r²SCAN+rVV10 predicts that NiMnSe<sub>2</sub> (P-4m2, #115) has a formation energy of -0.50 eV per atom.
DFT (r2SCAN) gives CoPd<sub>3</sub>Al<sub>6</sub> (P3m1, #156) a formation energy of -0.68 eV per atom.
r²SCAN+rVV10 gives K<sub>3</sub>PaU<sub>2</sub>As<sub>6</sub> (C2/m, #12) a formation energy of -0.88 eV per atom.
DFT (r2SCAN) predicts that NaGd<sub>2</sub>F<sub>7</sub> (R-3m, #166) has a formation energy of -4.06 eV per atom.
DFT (r2SCAN) gives BaSrH<sub>2</sub>F<sub>6</sub> (C2/c, #15) a formation energy of -3.20 eV per atom.
DFT (r2SCAN) predicts that NaRhF4 (No. 14) has a formation energy of -2.23 eV per atom.
r²SCAN+rVV10 gives La<sub>4</sub>PtSe<sub>2</sub>S (P2/m, #10) a formation energy of -2.03 eV per atom.
r²SCAN+rVV10 predicts that Ba<sub>6</sub>AgSb<sub>2</sub>I<sub>3</sub> (C2/m, #12) has a formation energy of -1.38 eV per atom.
DFT (r2SCAN) predicts that Er4PdGa12 (Im-3m) has a formation energy of -0.64 eV per atom.
r²SCAN+U gives Fe2Pd(P2O7)2 (P21/c) a formation energy of -2.13 eV per atom.
DFT (r2SCAN) predicts that Sr<sub>2</sub>CrNpS<sub>6</sub> (P2<sub>1</sub>/c, #14) has a formation energy of -1.75 eV per atom.
DFT (r2SCAN) predicts that Rb<sub>3</sub>Pu<sub>2</sub>O<sub>7</sub> (I4/mmm, #139) has a formation energy of -2.54 eV per atom.
DFT (r2SCAN) predicts that Na2CaPaF8 (I-4m2) has a formation energy of -3.81 eV per atom.
DFT (r2SCAN) gives CaMg<sub>14</sub>Co (Pm, #6) a formation energy of 0.07 eV per atom.
DFT (r2SCAN) gives Sc<sub>5</sub>Ir<sub>6</sub>Sn (Immm, #71) a formation energy of -0.97 eV per atom.
DFT (r2SCAN) gives Y<sub>4</sub>Pt<sub>2</sub>Zn (R-3m, #166) a formation energy of -0.89 eV per atom.
DFT (r2SCAN) predicts that K<sub>2</sub>TeO<sub>2</sub>F<sub>4</sub> (I4/m, #87) has a formation energy of -2.23 eV per atom.
DFT (r2SCAN) gives Ca<sub>2</sub>Au<sub>2</sub>Ga<sub>3</sub> (C2/m, #12) a formation energy of -0.60 eV per atom.
DFT (r2SCAN) predicts that Mg<sub>3</sub>PtAl<sub>3</sub>Sn<sub>2</sub> (P-62m, #189) has a formation energy of -0.41 eV per atom.
DFT (r2SCAN) predicts that Y2Ni3P (Fmmm) has a formation energy of -0.76 eV per atom.
DFT (r2SCAN) gives La<sub>8</sub>CoNiRu<sub>2</sub> (P2/m, #10) a formation energy of -0.18 eV per atom.
DFT (r2SCAN) predicts that SrNi2Al9 (I41/amd) has a formation energy of -0.34 eV per atom.
DFT (r2SCAN) gives La2Ni2Ge2C (C2/m) a formation energy of -0.60 eV per atom.
r²SCAN+rVV10 gives CdIn2Cl4 (Pbam) a formation energy of -1.19 eV per atom.